Within PBEsol, Hf3TiN4 in R-3m is found to have a rigidity modulus of 176 GPa and a Young's modulus of 437 GPa.
KAg3TeSe in P-1 was studied in r²SCAN+rVV10, where its rigidity modulus equals 10 GPa and its Young's modulus equals 27 GPa.
Er4Rh7Ge6 in Im-3m was studied in r²SCAN, where its heat of formation equals -1.0 eV per atom.
Within r²SCAN, the (100) surface of NiAuGa4 in P4/mmm (no spin) is found to have an E_surf of 1.1 J/m2.